transition-state theory on optB88-vdW//r2SCAN+rVV10 run on clean TiN(100), MoCl5 adsorbed on a full inhibitor layer of butanal (bound by butanal → C4H7O* + ½ H2; 5.6 per nm²), cell footprint 1.78 nm² (remark: not checked against measurements; each molecule is taken to wait as the bound ion; the adsorbed precursor is ionized, so this holds only at about one per cell; with estimated vibrations) finished: Arrhenius activation energy of molecular desorption (400 °C) = 1.27 eV, log10 of the rate constant of molecular desorption in s⁻¹ (250 °C) = 4.5, log10 of the rate constant of molecular desorption in s⁻¹ (400 °C) = 7.3, log10 of the rate constant of molecular desorption in s⁻¹ (550 °C) = 9.0
HSE06 on r2SCAN geometries run on low-density amorphous structure of InGaZnO4 at 5.24 grams per cubic centimetre, O atom (bonded to 1 In and 2 Ga at 1.84 to 2.14 Å), no defects, quench #7 (remark: such values missed their lab check; a learned potential made the glass) finished: quadrupole coupling C_Q of ¹⁷O = 5.40 MHz
r2SCAN+rVV10 run on SrTiO3 (perovskite), (111) film coherently strained by +1% in plane, Cc space group (remark: not checked against measurements) finished: effective coordination number of Ti = 5.8, largest displacement of Ti from its ideal site = 0.10 Å, largest displacement of O from its ideal site = 0.13 Å
transition-state theory on r2SCAN+rVV10 run on Si44N62H26 model of a-SiN:H with 20% hydrogen content, one H2 molecule, passing through one cell's bottleneck ring (6 Si, 6 N), centered 1.23 Å from the nearest glass atom before insertion, nearest contact H···H = 1.65 Å (remark: not checked against measurements; the glass is a bond-switching model; uncertain by an order of magnitude or more; a real film may be far more permeable) finished: log10 of the permeability in mol/(m s Pa) (that cell's, dilute gas, 25 °C) = -41.7, log10 of the permeability in mol/(m s Pa) (that cell's, dilute gas, 200 °C) = -31.2, log10 of the permeability in mol/(m s Pa) (that cell's, dilute gas, 400 °C) = -25.8
r2SCAN+rVV10 run on tetragonal (P42/nmc) ZrO2 co-doped with Gd on 12.5% and Ti on 6.25% of the cation sites, with compensating vacancies on 3.12% of the O sites, 0 GPa, Zr26Gd4Ti2O62 quasirandom supercell, single configuration (remark: this method missed its lab check; the tetragonal cell is distorted, and is tetragonal only on average; the cell is held, and may deform if free) finished: mean static permittivity (at fixed strain) = 34.5, lowest principal static permittivity (at fixed strain) = 28.1, middle principal static permittivity (at fixed strain) = 36.1, highest principal static permittivity (at fixed strain) = 39.3
HSE06 ΔSCF on r2SCAN+rVV10 geometries run on hydroxylated α-Al2O3(0001) surface with 15.3 bridging OH groups per nm², F atom (in F3Mo; bonded to Mo; accepting an H bond from O; one of 3 alike) of the adsorbed product of the step O-H* + (O)2MoF4* → (O)3MoF3* + HF (earlier: MoF6 binds at O-H and loses F as HF, then the grafted group loses F as HF to another O-H), at a coverage of 0.73/nm² (remark: its lab check passed, but had no case like this; the product may have lower forms) finished: core-level F 1s binding energy (from the vacuum level of the adsorbate-free surface, calibrated to one measured line) = 688.20 eV
GGA-PBEsol run on Rh (Fm-3m, no. 225), atomic oxygen adsorbed on the (111) surface, unreconstructed vicinal (557), A-type steps, 13.1 Å terraces, one O per 8.0 Å of step, O in an hcp site at the step, bound to 2 edge and 1 terrace Rh atoms (remark: converged only to about 0.04 eV) finished: change in the work function from the clean surface's = 0.22 eV
RPBE//rev-vdW-DF2 run on molybdenum (110) surface with adsorbed C6H6, 1.75 nm² of surface per periodic cell (remark: not checked against measurements; at best metastable in rev-vdW-DF2; a forced packing, past saturation) finished: mean adsorption energy per adsorbate (negative if bound) (3.4 per nm²) = 0.45 eV
r2SCAN+rVV10 run on non-crystalline HfO2 with 6.7 surface OH groups per square nanometer, reaction SiMe2(nBu)(NMe2) → SiMe2(nBu)* + NMe2* (SiMe2(nBu)(NMe2) = butyl(dimethylamino)dimethylsilane), cell footprint 1.19 nm² (remark: this method missed its lab check on barriers; a lower path may exist; crowded by its periodic images; one patch of a glass that a learned potential made) finished: activation barrier (from the adsorbed state) = 1.70 eV
PBEsol + Landauer transport run on Si substituting for Sc at the Σ3 (112)[1-10] symmetric tilt grain boundary in L12 Al3Sc, 0.61 solute atoms per nm² (remark: the same calculation in r2SCAN missed its lab check on pure metals' clean boundaries; may not be converged) finished: specific resistance added to the clean boundary's = 0.040 fΩ m², specific resistance = 1.77 fΩ m², mean electron reflection probability = 50.0 %, Landauer conductance per area = 0.2821 ×10¹⁵ S/m²
rev-vdW-DF2 run on Ge(100)-(2×1), with one H on each dimer atom, band of the antisymmetric C-H stretch of CH3 bonded to C (6 modes per cell) at the reacting site after the step Ge-H* + Hf(NEtMe)4 → Ge-Hf(NEtMe)3* + HNEtMe, 1.3 nm² cell (remark: the product may have lower forms) finished: mean length of the stretching bonds = 1.102 Å
r2SCAN-D4//ωB97X-D3(BJ) run on the gas-phase dissociation SiH(OEt)2 → SiH(OEt) + OEt (remark: not checked against measurements; a structure keeps a stray imaginary mode) finished: bond dissociation energy at 0 K = 3.38 eV
r2SCAN on r2SCAN+rVV10 geometries run on hydrogen-containing amorphous carbon (36 at.% H, cell formula C96H54), one triplet O2 molecule, lowest-energy site in one cell, centered 2.58 Å from the nearest atom of the pristine glass, shortest contact O–H 2.51 Å (remark: not checked against measurements; the glass is a bond-switching model; the search can miss sites where the gas takes an electron or reacts) finished: solution energy (from the free gas, negative if bound) = -0.13 eV
GGA-PBEsol run on Li (Im-3m) (remark: not checked against measurements) finished: product ρλ of resistivity and mean free path (constant mean free path) = 9.41 ×10⁻¹⁶ Ω m²
ωB97M-V//ωB97X-D3(BJ) run on gaseous ZnMe2(NCMe), name: (acetonitrile)dimethylzinc finished: C 2p share of the orbital emptied by vertical ionization = 87 %, C 2s share of the orbital emptied by vertical ionization = 6 %, share of the orbital emptied by vertical ionization that lies outside the free atoms' occupied shells = 5 %, root-mean-square radius of the orbital emptied by vertical ionization = 2.0 Å
transition-state theory on HSE06-D3(BJ)//r2SCAN+rVV10 run on non-crystalline SiO2 with 4.1 surface OH groups per square nanometer, reaction O-H* + Hf(OtBu)4 → O-Hf(OtBu)3* + tBuOH (Hf(OtBu)4 = tetrakis(tert-butoxo)hafnium) at a full inhibitor layer of trimethoxy(propyl)silane (bound by Si(nPr)(OMe)3 + H* → SiC5H13O2* + CH4O; 2.8 per nm²), less one molecule per cell,, A = 1.45 nm², P = 10 Pa (remark: not checked against measurements; one patch of a glass that a learned potential made; the slab has a lower form; with estimated vibrations) finished: log10 of the reverse rate constant in s⁻¹ (250 °C) = 10.8, log10 of the reaction probability per collision (250 °C) = -21.4
r2SCAN+rVV10 on rescaled rev-vdW-DF2 geometries run on W in place of one Si atom in the top plane of the Si-terminated NiSi2(111) surface, W relaxes off the site (remark: the same calculation in rev-vdW-DF2 missed its lab check on pure metals) finished: substitution energy (W taken from solid W, Si returned to solid Si) = 1.40 eV, segregation energy (from the like site 4.6 Å deep, negative if this site is favored) = -0.43 eV
r2SCAN+rVV10 run on freestanding (110)-oriented monoclinic ZrO2 (P21/c) thin film with a thickness of 8 cation layers, peroxo groups on both surfaces from 1 additional O per 39 Å² on each (remark: not checked against measurements; the k-mesh can miss a band edge) finished: ionisation energy (mean of both faces) = 6.25 eV, electron affinity (mean of both faces) = 2.44 eV, calculated band gap (counting any surface states) = 3.80 eV
r2SCAN+rVV10 run on Pca2₁ ZrO2 with 6.25% Ge on the cation sites, biaxially strained (+2%) (111) film, single Zr30Ge2O64 SQS, coherent polarization reversal through the tetragonal structure (remark: not checked against measurements; the polar phase is strongly distorted; the tetragonal structure is distorted) finished: energy of the reversed state relative to the start, with the dopants left in place = 18.4 meV per formula unit, spontaneous polarization (half the charge switched along c) = 35.3 μC/cm², spontaneous polarization (normal to the film) = 20.1 μC/cm²
harmonic transition-state theory on rev-vdW-DF2 run on (CH3)3CN(a) → CH3C(CH2)(CH3)N(a) + H(a) on Si-terminated t-MoSi2(112) predosed to a coverage of 7.3 N atoms/nm², 1.24 nm² of surface per periodic cell (remark: this method missed its lab check on clean surfaces' barriers; the surface itself rearranges; the layer rearranges into a higher form than its reference, and a lower one may exist; the layer has a lower arrangement that the search missed; may include a further rebuilding of the surface; may be too fast, as any rise to the separated fragments isn't counted) finished: log10 of the backward rate constant in s⁻¹ (300 °C, per site at unit coverages) = -7.2
unimolecular rate theory on PBE0-D3(BJ) run on gaseous cyclo[C(CCH)CHCHCHCHCH], 10 Pa in 100 Pa of N2 (remark: the same calculation in ωB97M-V missed its lab check on main-group rates; faster routes may be missing) finished: log10 of an upper bound on the total one-step unimolecular decomposition rate in s⁻¹ (100 °C) = -46.8, log10 of an upper bound on the total one-step unimolecular decomposition rate in s⁻¹ (200 °C) = -33.2, log10 of an upper bound on the total one-step unimolecular decomposition rate in s⁻¹ (300 °C) = -24.3, log10 of an upper bound on the total one-step unimolecular decomposition rate in s⁻¹ (400 °C) = -18.1
r²SCAN run on MoP (P-6m2, no. 187), hydrogen trapped by the phosphorus vacancy, 3 Mo and 1 P around the H atom, energy to form the vacancy counted, H2 gas as the H source, removed P placed in a pure P reservoir (remark: not checked against measurements) finished: solution energy (without zero-point energy) = 2.90 eV, solution energy (with zero-point energy) = 2.89 eV
r²SCAN run on Cl on the Al site at the (101)[010] symmetric tilt grain boundary of θ-CuAl2, areal solute density 4.34 atoms/nm² (remark: a lower structure of the clean boundary exists) finished: shortest Cl-Al distance = 2.46 Å, shortest Cl-Cu distance = 2.78 Å, Bader charge of the Cl solute = -1.04 e, expansion normal to the boundary, relative to the clean one = 0.26 Å
RPBE//rev-vdW-DF2 run on formation of Al(CH3CH(CH2)CH3)2* and (Cp)* from Al(CH3CH(CH2)CH3)2(Cp)* on RhAl(110) terminated by both Al and Rh atoms (remark: no saddle was found on the path) finished: energy of the proposed path's top above the adsorbed reactant = 0.00 eV, energy of the proposed path's top relative to the gas-phase reactant = -0.08 eV
r2SCAN molecular dynamics run on β-Si3N4(0001) surface with 6.0 NH2/nm² and 6.0 NH/nm², recoil ejection of NH2 from the surface, NH2 with 1 N-Si bond to the surface given a translational kick straight out along the normal, its N starting 0.86 Å under the highest atom, in a 1.50 nm² cell at 0 K (remark: not checked against measurements; the threshold for a recoil of one of its atoms alone could be quite different) finished: threshold recoil energy = 5.43 eV, ratio of the threshold recoil energy to the frozen-atom removal energy = 1.13
r2SCAN+rVV10 run on H-covered AlN(10-10) at a coverage of 6.5 H atoms/nm², starting from the clean surface, simulation cell with a 0.93 nm² cross-section parallel to the surface (remark: from a provisional projection) finished: mean ICOHP of the intact back bonds to N before the modification (surface Al bonded to 1 H of the added atoms) = -6.41 eV, mean ICOHP of the intact back bonds to N after the modification (surface Al bonded to 1 H of the added atoms) = -5.12 eV
HSE run on La,Si-codoped polar orthorhombic (Pca2_1) Hf0.5Zr0.5O2 with La on 6.25% and Si on 3.12% of the cation sites and compensating vacancies on 1.56% of the O sites, 0 GPa, Zr15Hf14La2SiO63 quasirandom supercell, single configuration finished: mean static permittivity (at fixed strain) = 24.4, static permittivity along the long axis a (at fixed strain) = 20.6, static permittivity along b (at fixed strain) = 25.9, static permittivity along the polar axis c (at fixed strain) = 26.8
PBEsol ΔSCF on r2SCAN+rVV10 geometries run on Ru(0001)-(1×1)-H with H in all fcc hollows, C atom (in C6H19N2Si, which has no bond to the surface; bonded to 3 H and Si; C-Si 1.84 Å) of reacted SiMe2(NMe2)2 (turned into C6H19N2Si (with H from the slab, with no bond to the surface)), at a coverage of 0.99/nm² (remark: its lab check passed, but had no case like this; other products may be lower; the hole is probably overscreened in this small cell; a charge-transfer final state, so the main line may lie higher) finished: core-level C 1s binding energy (from the Fermi level, calibrated to one measured line) = 285.55 eV
HSE run on V_O near the interface of SiO2 on Si0.75Ge0.25(001), Si0.75Ge0.25 lattice-matched in plane to Si, 3.0 Å deep in the a-SiO2 layer measured from interface 2, bonded to 2 Si (remark: one site in one model; shallow levels aren't counted) finished: stable charge across the gap of Si0.75Ge0.25 = 0.00 e
r2SCAN+rVV10 run on initially unpassivated tungsten (110) surface with hydrogen adsorbed to an areal density of 21.2 atoms/nm², simulation cell with a 0.85 nm² cross-section parallel to the surface finished: mean Bader charge before the modification (surface W bonded to 4 H of the added atoms) = -0.07 e, mean Bader charge after the modification (surface W bonded to 4 H of the added atoms) = 0.60 e, mean length of the intact back bonds to W before the modification (surface W bonded to 4 H of the added atoms) = 2.717 Å, mean length of the intact back bonds to W after the modification (surface W bonded to 4 H of the added atoms) = 2.754 Å
LAK on r2SCAN geometries run on In-Ga-Zn oxide (amorphous, 3:1:1 metal atomic ratio), Ga atom (bonded to 5 O; 3.61 Å from the defect) at an O vacancy holding one H (charge +1; as H on metal; the missing O was bonded to 3 In; nearest metals In at 2.1 Å, In at 2.1 Å, In at 2.1 Å, Ga at 3.5 Å and In at 3.8 Å) (remark: such values missed their lab check; a learned potential made the glass) finished: quadrupole coupling C_Q of ⁷¹Ga = -13.9 MHz
PBE0-D3(BJ)//ωB97X-D3(BJ) run on gas-phase dissociation Ru(CO)3(NCMe) → Ru(CO)2(NCMe) + CO, NCMe: acetonitrile (remark: not checked against measurements) finished: bond dissociation energy at 0 K = 1.79 eV